Task: estimate the LDA result for AuCuSn2 (P-3m1).
Answer: density of electronic states g(E) within roughly 0.2 eV on either side of the Fermi level 0.312 states/eV per atom and average Fermi velocity 11.51 10⁵ m/s

Q: What does PBEsol give for InGeSbTe4 (I-4m2)?
A: The density of electronic states g(E) within roughly 0.2 eV on either side of the Fermi level is 0.389 states/eV per atom.